DFT results

Q: What does r2SCAN give for Hf4VIr3 (I4/mmm)?
A: The magnetisation is 0.078 T and the spin polarisation at Fermi level is -46 %.

Q: What does r2SCAN give for Mn1 P4 Si4 (P1)?
A: The magnetisation is 0.079 T and the spin polarisation at Fermi level is -100 %.